Calculated properties

r2SCAN+rVV10 gives CuTe(001) (Pmmn) on Te2O5(100) (P2_1) (remark: this method failed a lab check: work of separation) a work of separation of 0.453 J/m^2. r2SCAN+rVV10 gives HfS2(0001) (P-3m1) on InN(0001)A (P6_3mc) a work of separation of 1.10 J/m^2 and a minimum distance across the interface d_min of 1.70 Å. r2SCAN+rVV10 with HSE06 band edges gives R-3c Ga2O3(01-12) on F-43m BAs(110) a band offset VBM(Ga2O3) − VBM(BAs) of -4.08 eV and a band offset CBM(Ga2O3) − CBM(BAs) of -1.20 eV. r2SCAN+rVV10 gives NiAl(110) (Pm-3m) on ZnSnP2(110) (I-42d) (remark: this method failed a lab check: work of separation) a work of separation of 1.65 J/m^2. r2SCAN+rVV10 with HSE06 band edges gives monolayer GeS on TiN(110) (remark: the sheet didn't stay whole; this method failed a lab check: a barrier's change between two contacts, against spectra) an n-type SBH of 1.41 eV and a p-type SBH of 0.990 eV. r2SCAN+rVV10 predicts that monolayer MoSe2 on Ta(110) has an energy per unit area to separate the interface into unrelaxed slabs of 1.81 J/m^2, an interface distance d of 2.36 Å, a work function Φ of the contact of 4.89 eV and a VL shift on addition of the two-dimensional layer of -0.329 eV. r2SCAN+rVV10 predicts that Sb2Te(0001) (P-3m1) on ZrSe3(001) (P2_1/m) has a minimum distance across the interface d_min of 3.70 Å and an interfacial dipole of -0.613 eV. r2SCAN+rVV10 gives RuGa2(001) (Fddd) on BaMg2Sb2(0001) (P-3m1) a work of separation of 1.57 J/m^2, a minimum distance across the interface d_min of 2.67 Å and an interfacial dipole of 1.16 eV. r2SCAN+rVV10 gives PdCoO2(0001) (R-3m) on NbTe4(100) (P4/mcc) a work of separation of 2.46 J/m^2, a minimum distance across the interface d_min of 2.42 Å and a contact potential difference Φ(PdCoO2) − Φ(NbTe4) of -0.319 eV. r2SCAN+rVV10 predicts that CdSe(11-20) (P6_3mc) on Mg2Sn(110) (Fm-3m), coincidence cell 3 has a work of separation of 0.720 J/m^2, a minimum distance across the interface d_min of 2.54 Å and an interfacial dipole of 0.420 eV. r2SCAN+rVV10 gives AuSn(0001) (P6_3/mmc) on Ag(111) (Fm-3m) a work of separation of 1.43 J/m^2, a minimum distance across the interface d_min of 2.63 Å and a contact potential difference Φ(AuSn) − Φ(Ag) of -0.355 eV. r2SCAN+rVV10 predicts that TlCl(110) (Pm-3m) on Al2O3(01-12) (R-3c) has a work of separation of 0.606 J/m^2, a minimum distance across the interface d_min of 2.41 Å and an interfacial dipole of -0.664 eV. r²SCAN predicts that chalcopyrite MgSnP2 has a ρ of 3.40 g cm⁻³, an energy relative to competing phases of -10 meV/atom and a cohesion energy of 3.35 eV per atom. r²SCAN predicts that the a-SiO2/rubidium oxide/a-HfO2 heterostructure (remark: a learned potential made the glass) has a thickness increase of 2.87 Å and a ΔE per cation vs. crystalline oxide of -1.72 eV. r2SCAN+rVV10 predicts that orthorhombic Mg2NiO3 in Immm, No. 71 has a ρ of 4.72 g cm⁻³, an energy relative to competing phases of 8 meV/atom and a cohesion energy of 5.28 eV per atom. r2SCAN+rVV10 predicts that bilayer FeCoTe4 has a normal interface stiffness (K_nn) of 92.1 GPa/nm, a shear stiffness K_s of 19.5 GPa/nm and a vertical distance between the layers' facing surface atoms of 2.95 Å. r2SCAN+rVV10 predicts that P4/mmm CoPt(101) on P63/mmc MoS2(0001) (remark: this method failed a lab check: work of separation) has a work of separation of 1.23 J/m^2. HSE06 + spin-orbit coupling predicts that the interface of InGaAs (In fraction 0.0625) with Al0.5625Ga0.4375As0.9375Sb0.0625, (001) orientation, at the in-plane lattice constant of GaAs has a band offset CBM(Al0.5625Ga0.4375As0.9375Sb0.0625) − CBM(In0.0625Ga0.9375As) of 0.386 eV, a band offset VBM(In0.0625Ga0.9375As) − VBM(Al0.5625Ga0.4375As0.9375Sb0.0625) of 0.206 eV, a calculated band gap E_g of In0.0625Ga0.9375As of 1.19 eV and a calculated band gap E_g of Al0.5625Ga0.4375As0.9375Sb0.0625 of 1.78 eV. r2SCAN+rVV10 with HSE06 band edges gives a WSe2/GaS heterobilayer (remark: this method failed a lab check: barrier for holes) a band offset VBM(GaS) − VBM(WSe2) of -1.58 eV. r2SCAN+rVV10 with HSE06 band edges predicts that HfSe3(001) (P2_1/m) covered by RuTe2(110) (Pa-3) has a band offset VBM(RuTe2) − VBM(HfSe3) of -0.545 eV and a band offset CBM(RuTe2) − CBM(HfSe3) of -0.671 eV. r²SCAN predicts that MgZnSe2 in I-42d has a formation energy of -1.15 eV per atom. r2SCAN+rVV10 predicts that InP(110) (F-43m) on Ge(110) (Fd-3m), coincidence cell 3 has a work of separation of 1.55 J/m^2, a minimum distance across the interface d_min of 2.37 Å and an interfacial dipole of -0.00339 eV. r2SCAN+rVV10 predicts that RhTe(10-11) (P6_3/mmc) on NiTe2(0001) (P-3m1) has a work of separation of 1.50 J/m^2, a minimum distance across the interface d_min of 2.57 Å and a contact potential difference Φ(RhTe) − Φ(NiTe2) of 0.318 eV. HSE06 + spin-orbit coupling gives the interface of Al0.125Ga0.875As0.4375P0.5625 with AlGaAs (Al fraction 0.1875), (001) orientation, at the in-plane lattice constant of GaAs a band offset CBM(Al0.1875Ga0.8125As) − CBM(Al0.125Ga0.875As0.4375P0.5625) of -0.0901 eV, a band offset VBM(Al0.125Ga0.875As0.4375P0.5625) − VBM(Al0.1875Ga0.8125As) of -0.125 eV, a calculated band gap E_g of Al0.125Ga0.875As0.4375P0.5625 of 1.75 eV and a calculated band gap E_g of Al0.1875Ga0.8125As of 1.53 eV.